Computed values

a-SiO₂ with an areal fluorine density of 4.1×10¹⁴ cm⁻², etch step (*O)2SiF2 + CF3(g) → (*O)SiF2(CF3) + *O• (CF3• breaking the Si-O back bond, from the Si side; once the site has reacted with 1 HF), one Si at the site coordinated before the step to F at 1.56 and 1.57 Å and O at 1.60 and 1.60 Å, 1.45 nm² simulation cell by r2SCAN+rVV10 (remark: this method missed its lab check on barriers; one patch of a glass that a learned potential made; one site of one small amorphous model; semilocal DFT tends to lower or remove radicals' barriers; the surface is metastable, as it has a lower form) -> activation barrier (from the adsorbed state) 2.60 eV, transition-state energy (relative to the separated reactants) 2.32 eV, reverse barrier 0.10 eV, overall barrier (largest rise from any state to a later one) 2.60 eV